DFT results

CuAlTe2 in P-4m2 | HSE | calculated band gap: 1.64 eV; vs lab value: CuAlTe2 (chalcopyrite, I-42d): band gap 2.06 eV (300 K)
PH4Br in P4/nmm, #129, sheared by +1.5% between the [100] and [001] axes | DD-r2SCANH | calculated band gap: 6.54 eV
B7NP6 in I-4m2, #119, -1.2% strain applied along the [001] axis | B3PW91 | calculated band gap: 1.76 eV
Zr5Ru in Cmmm | HSE | calculated band gap: 0.00 eV